DFT results

r2SCAN+rVV10 with HSE06 band edges predicts that Se on N's site in La4N2Se3 (C2/c) (in the growth that favours it most) (remark: further charges may be stable) has a formation energy with Fermi level in mid gap of 0.85 eV. r2SCAN+SOC predicts that MnZn6Ga (Amm2) has a magnetic anisotropy constant of 0.010 MJ/m³ and a magnetic anisotropy energy of 0.0074 meV per magnetic atom. r2SCAN gives PdPt6Sb2 (Immm) a field gradient's asymmetry (Pd) of 0.41. r2SCAN+rVV10 predicts that Ba2InGaSe5 (Cmc2_1) has a rms displacement along one axis at 0 K (Ba) of 0.041 Å, a rms displacement along one axis at 0 K (In) of 0.044 Å, a rms displacement along one axis at 0 K (Ga) of 0.046 Å and a rms displacement along one axis at 0 K (Se) of 0.046 Å. r2SCAN+SOC predicts that mobile electrons in lisiguangite (BiCuPtS3) (remark: The undoped crystal's own electrons and holes change the coefficient by 10 μV/K or more up to 10¹⁹ per cm³ at 600 K and up to 10²⁰ at 900 K, and the second set's often at heavier doping and lower temperature too. Those values hang on the gap, and on giving electrons and holes the same relaxation time. r2SCAN usually makes a gap too narrow) has a highest power factor over relaxation time (300 K) of 6.9 ×10¹⁰ W/(m K² s), a highest power factor over relaxation time (600 K) of 16 ×10¹⁰ W/(m K² s) and a highest power factor over relaxation time (900 K) of 22 ×10¹⁰ W/(m K² s). HSE06+SOC gives mobile electrons in YSnF7 (P2_1/c) a Seebeck coefficient at 300 K (doping 1e+21 per cm³) of -17 μV/K. r2SCAN predicts that Rb4NaMg3F12 (Im-3m) has a spin wave stiffness of 431 meV Å² and an exchange stiffness of 0.61 pJ/m. r2SCAN predicts that the 197Au Mössbauer resonance in Ca4AgAuN2 (Amm2) has a quadrupole splitting (Au) of -1.60 mm/s, a field gradient Vzz (Au) of -14.4 ×10²¹ V/m² and a field gradient's asymmetry (Au) of 0.55.